1. orthorhombic Mg$_3$AsP (Cmme, No. 67): rSCAN (remark: doubtful: the cell and its end members may not have kept one structure) energy of mixing from Mg3P2 and Mg3As2 in the Pn-3m structure 1.416 meV/atom